{"formula": "AlN(10-10), with one NH2 on each top Al and one H on each top N", "case": "band of the rock of NH2 bonded to Al (mixed with the wag of NH2 bonded to Al and Hf; the higher in wavenumber of 2 such; 2 modes per cell) at the reacting site before the step N-H* + N-Hf(NH2)3* → (N)2Hf(NH2)2* + NH3 (earlier: HfCl4 binds at N-H and loses Cl as HCl, then NH3 replaces the grafted group's Cl with NH2, releasing HCl (three times)), 0.9 nm² cell", "xc": "r²SCAN+rVV10", "harmonic wavenumber (intensity-weighted mean) [cm-1]": 793, "harmonic wavenumber with D in place of H [cm-1]": 605}
{"formula": "fluorine atom adsorbed on the Si termination of IrSi(011)", "case": "axes b < a < c, the most weakly bound atom of an adsorbed layer of 5.1 F atoms/nm² (4 per cell), with the others left on the surface, most stable site", "xc": "rev-vdW-DF2", "vibrational frequency of F in the fixed host (lowest of three modes) [cm⁻¹]": 24, "vibrational frequency of F in the fixed host (middle of three modes) [cm⁻¹]": 104, "vibrational frequency of F in the fixed host (highest of three modes) [cm⁻¹]": 642}
{"formula": "scandium trialuminide", "sg": "No. 221", "case": "freestanding 3.07-nm-thick (111)-oriented thin film, 13 atomic layers thick, top surface covered by an ordered fluorine overlayer at 3.5 atoms nm⁻², T = 300 K, current ∥ [1-21]", "xc": "RPBE on rescaled r²SCAN geometries", "remark": "not checked against measurements", "ballistic conductance per width [G₀/nm]": 13.8, "ballistic conductance per cross-sectional area [×10¹⁵ S/m²]": 0.346, "ratio to the bulk's ballistic conductance per area": 0.621, "ratio to the bulk's conductivity (at the same constant relaxation time)": 0.403, "ratio to the clean film's ballistic conductance (along the same crystal direction)": 0.946}
{"formula": "gallium mononitride", "case": "Mn–O defect pair (Mn_Ga–O_N), charge 0, spin 5/2, about Cs symmetry, nucleus: Mn with 3 N at 2.05 Å and 1 O at 2.16 Å, part of the defect and with the most spin", "xc": "DD-PBE0 on HSE06 geometries", "net spin on the atom (in its Voronoi cell) [electrons]": 4.549}
{"formula": "a bilayer of α-In2Se3-type Al2Te3 (fourfold side up) on α-In2Se3-type Al2Te3 (fourfold side down) sliding from AbBcA BaCcB to AbBcA CbAaC stacking", "case": "sites lettered from the bottom, anions in capitals", "xc": "rev-vdW-DF2", "remark": "not checked against measurements; sensitive to the choice of valence shells", "energy of a shear domain wall (Frenkel-Kontorova model) [eV/nm]": 0.745, "energy of a tensile domain wall (Frenkel-Kontorova model) [eV/nm]": 1.302, "width of a tensile domain wall (Frenkel-Kontorova model) [nm]": 6.64}
{"formula": "clean Pd(111)", "case": "Cl atom (in Cl3Si; bonded to Si, and to Pd of the surface) of reacted SiHCl3 (split into Cl3Si (on Pd) and H (on Pd)), coverage = 0.95/nm2", "xc": "r²SCAN ΔSCF on r²SCAN+rVV10 geometries", "remark": "its lab check passed, but had no case like this; other products may be lower", "core-level Cl 2p3/2 binding energy (from the Fermi level, calibrated to one measured line) [eV]": 198.19}
{"formula": "a-In–Ga–Zn–O with cation ratio In:Ga:Zn = 3:2:1", "case": "In atom (bonded to 6 O; 3.44 Å from the defect) at an O vacancy holding two H (charge 0; as two H on metals; the missing O was bonded to 2 In and 2 Ga; nearest metals Ga at 1.6 Å, Ga at 1.9 Å, In at 2.9 Å, In at 3.4 Å and In at 3.5 Å)", "xc": "r²SCAN", "remark": "such values missed their lab check, which had only other elements; a learned potential made the glass; includes a lasting rearrangement of the glass", "quadrupole coupling C_Q of ¹¹⁵In [MHz]": -116, "field-gradient asymmetry η": 0.35}
{"formula": "gas-phase reaction between MoO2Cl2 and GeH3 yielding MoO2Cl and GeH3Cl by abstraction", "xc": "CCSD(T)//ωB97X-D3(BJ)", "remark": "the same calculation in ωB97M-V missed its lab check on transition metals' reaction enthalpies", "reaction enthalpy at 298 K [kJ/mol]": 1.3}